| crystal | case | method | remark | ΔQ in the one-dimensional configuration coordinate diagram (+1/0) [amu^½ Å] | maximum ionic displacement between the +1 and 0 charge states [Å] |
|---|---|---|---|---|---|
| Si | Ga-Te pair (GaSi–TeSi), spin magnetic moments of 0 and 1 μB in charge states +1 and 0, respectively | HSE06 | depends on the cell's size | 0.69 | 0.04 |